First-principles data

r²SCAN predicts that TiP-type ZrP(0001) surface (terminated by half a layer of P, with Zr beneath) has a mean in-plane tensile surface stress of 0.7 N/m.